Calculations on VCrMgS4 [Imma, orthorhombic] with r2SCAN yield an a-axis hole effective mass of 0.96 m0, a hole effective mass along c of 2.3 m0 and a hole effective mass along the b axis of 5.1 m0.
Calculations on W2Y2O9 [Pbcn, orthorhombic] with r2SCAN yield a hole effective mass along the b axis of 0.91 m0 and a hole effective mass along c of 4.4 m0.